Li2SiO3 (space group Cmc21, No. 36)
functional: HSE06
computed band gap: 7.17 eV

NaCrTcO4 (space group Pm, No. 6)
functional: r²SCAN+U
computed band gap: 1.88 eV

Fr3AlCl6 (space group P42/m), start: r²SCAN
functional: GW (G₀W₀@r²SCAN)
computed band gap: 7.34 eV

KSb(BO3)2 (space group R-3, No. 148)
functional: r2SCAN
computed band gap: 4.34 eV